Nb4AuC2S in P-6m2
functional: HSE06
density of states within about 0.2 eV of the Fermi level: 0.272 states/eV per atom

ScZr4Cu in P4/mmm
functional: PBEsol
density of states within about 0.2 eV of the Fermi level: 1.176 states/eV per atom
Drude plasma energy (mean over directions): 3.197 eV
Drude plasma energy (in the basal plane): 3.608 eV
Drude plasma energy (along c): 2.152 eV
resistivity times mean free path, ρλ (mean over directions): 14.54 10⁻¹⁶ Ω m²
resistivity times mean free path, ρλ (in the basal plane): 11.57 10⁻¹⁶ Ω m²

Cr7 Nb1 in #139
functional: r2SCAN+rVV10
density of states within about 0.2 eV of the Fermi level: 0.592 states/eV per atom

L12 Pt<sub>3</sub>Sn
functional: rVV10
density of states within about 0.2 eV of the Fermi level: 0.333 states/eV per atom
mean Fermi velocity: 2.806 10⁵ m/s

Fe2 Y3 Zn1 in #123
functional: HISS
density of states within about 0.2 eV of the Fermi level: 0.465 states/eV per atom
spin polarisation near the Fermi level: 3.72 %
largest spin moment on one atom: 3.506 μB

F2 Rb1 in #139, cell parameters taken from CsF<sub>2</sub>
functional: r2SCAN
density of states within about 0.2 eV of the Fermi level: 1.335 states/eV per atom
mean Fermi velocity: 1.358 10⁵ m/s

Ru1 V5 in #65
functional: r2SCAN
density of states within about 0.2 eV of the Fermi level: 0.967 states/eV per atom
Drude plasma energy (mean over directions): 6.068 eV
resistivity times mean free path, ρλ (mean over directions): 6.417 10⁻¹⁶ Ω m²

Hf1 Ni2 Si2 in #139
functional: MS-B86bl
density of states within about 0.2 eV of the Fermi level: 0.505 states/eV per atom

Al2 Ga3 Ru1 in #166
functional: mBEEF
density of states within about 0.2 eV of the Fermi level: 0.466 states/eV per atom

Ag1 Al3 Ti2 in #156
functional: MS0
density of states within about 0.2 eV of the Fermi level: 0.608 states/eV per atom

NbSe2 in P63/mmc, on the lattice of CuSe2
functional: rev-vdW-DF2
density of states within about 0.2 eV of the Fermi level: 0.991 states/eV per atom

WPtS3Se in P3m1
functional: PBEsol
density of states within about 0.2 eV of the Fermi level: 0.156 states/eV per atom